DFT results

1. Ta2VMoC2 [P3m1, #156]: DFT (r2SCAN) enthalpy of formation -0.53 eV/atom
2. Zr2TiC3 [I4/mmm, #139]: DFT (PBEsol) enthalpy of formation -0.85 eV/atom
3. Ca2AsI [R-3m, #166]: DFT (PBEsol) enthalpy of formation -1.50 eV/atom
4. NaCuSi [P63/mmc]: DFT (PBE) (remark: doubtful: it includes the strain energy of another functional's geometry) enthalpy of formation 0.17 eV/atom